Calculated properties

Within HSE06, RuRhCo2Al4 [I4/mmm] (remark: without LO-TO splitting) is found to have a highest optical phonon frequency at Γ of 442 cm^-1.